{"compound": "triclinic Ga27As26N", "space_group": "P1", "method": "DFT-r2SCAN", "atomic volume [Å³ per atom]": 22.2}